DFT results

bare Pt(111), one impact of a neutral 6.8 eV Xe atom, incident at 45° from the normal, on a line that passes 1.61 Å from Pt at the top and 1.20 Å from Pt at the top, slab at 0 K, at the moment of the greatest force on the projectile
functional: r2SCAN+rVV10 on r2SCAN geometries
remark: not checked against measurements; one trajectory, not a mean
relative potential energy (reference: substrate at rest, projectile far from the surface): 1.36 eV

BCl + H⁺ + 2e⁻ channel in the electron ionization of gas-phase BHCl
functional: PBE0-D3(BJ)//ωB97X-D3(BJ)
remark: not checked against measurements
thermochemical threshold at 0 K: 16.51 eV

COS adsorption on Si(100)-2×1 with a single H on each atom of every dimer, molecularly adsorbed at 0.85 per nm²
functional: ωB97M-V//r2SCAN+rVV10
remark: not checked against measurements; at best metastable, as a reacted form is lower in r2SCAN+rVV10
energy of adsorption, negative when adsorption is favorable: -0.24 eV

gas-phase ion-pair formation e⁻ + SnEt4 → SnEt3⁺ + C2H5⁻ + e⁻
functional: PBE0-D3(BJ)//ωB97X-D3(BJ)
remark: not checked against measurements
thermochemical threshold at 0 K: 9.11 eV

the product complex of the gas-phase protolysis Ir(EtCp)(cod) + HI → Ir(cod)I + EtCpH, singlet; EtCpH: 1-ethylcyclopentadiene, cod: 1,5-cyclooctadiene
functional: ωB97M-V//ωB97X-D3(BJ)
remark: not checked against measurements
enthalpy at 298 K with respect to the infinitely separated reactants: -53.1 kJ mol⁻¹

zinc-blende InAs [F-43m], vacancy on As's site, charge +3, no free-carrier scattering
functional: PBEsol (partly with r2SCAN force constants) + T-matrix and Boltzmann transport
remark: the same calculation in r2SCAN missed its lab check on dopants that give free carriers; the defect's scattering is probably a little low; the host's gap nearly or wholly closes in this functional; a lower structure may have been missed; this charge state may not be the stable one
defect density required to reduce the lattice thermal conductivity by 10% at 300 K: 2.1e+18 cm^-3
defect density required to reduce the lattice thermal conductivity by 50% at 300 K: 3.6e+19 cm^-3

reaction Rh(acac)(CO)2* → Rh(acac)(CO)* + CO* on Rh(111) precovered with 5.1 H per nm², 1.57 nm² cell, acac: acetylacetonate
functional: harmonic transition-state theory on RPBE//rev-vdW-DF2
remark: may be too fast, as any rise to the separated fragments isn't counted
log10(k_f/s⁻¹) at 200 °C: 10.2
log10(k_f/s⁻¹) at 300 °C: 10.7
log10(k_f/s⁻¹) at 400 °C: 11.1
log10(reaction probability per collision from the gas) at 300 °C, site blocking by the layer ignored: -2.6

dissociation of adsorbed RuOF into adsorbed RuF and O on N-precovered Ru(0001) (5.9 N atoms per nm²), slab cell with a surface area of 1.02 nm²
functional: optB88-vdW//rev-vdW-DF2
remark: the same calculation in rev-vdW-DF2 missed its lab check on clean surfaces' barriers
forward barrier E_a,fwd, referenced to the adsorbed reactant: 0.17 eV
E_a,rev (from separately adsorbed products): 0.61 eV
change in transition-state energy from the clean surface, with both energies relative to the gas: 0.94 eV